Computed values

r2SCAN predicts that an O atom (bonded to 3 Ga; 3.84 Å from the defect) at interstitial H (charge +1; as a hydroxyl; nearest metals Ga at 2.3 Å, Ga at 2.4 Å, In at 2.6 Å, Ga at 3.0 Å and Ga at 3.0 Å) in amorphous InGaZnO4 (cooled at 3 K/ps) (remark: not checked against measurements; a learned potential made the glass; without the cell's charged background, about 0.2 eV higher per unit of positive charge; with the core hole its sign may differ) has an initial-state O 1s binding-energy shift (relative to its element's mean in the defect-free film) of 0.54 eV and an initial-state O 1s binding-energy shift (relative to the same atom without the defect) of 0.20 eV.